Simulation summary

When C3Si2Ti (space group P3m1) ((0001) plane strained biaxially by -1.5%) is calculated with PBEsol, the cell volume per atom is 10.9 A^3/atom.